Simulation summary

With DFT (PBEsol), we obtain for Ni2AgSn [Fm-3m, cubic] a softest optical mode frequency at q = 0 (negative if unstable) of 150.6 cm⁻¹.
With DFT (PBE), we obtain for antifluorite Li2Te [Fm-3m, cubic] (-4.5% axial strain in the [001] direction) a softest optical mode frequency at q = 0 (negative if unstable) of 250.7 cm⁻¹, a mean high-frequency relative permittivity of 5.037, a direction-averaged n(0) of 2.244 and a signed birefringence (nε − nω) of -0.029.
Calculations on Al3P2As [I-4m2, tetragonal] with PBE+D4 yield a softest optical mode frequency at q = 0 (negative if unstable) of 105.2 cm⁻¹.
With DFT (PBE), we obtain for CdHgZnSe3 [P3m1, trigonal] (remark: doubtful: the pseudopotential, basis or grid may have caused an error) a softest optical mode frequency at q = 0 (negative if unstable) of -41.54 cm⁻¹.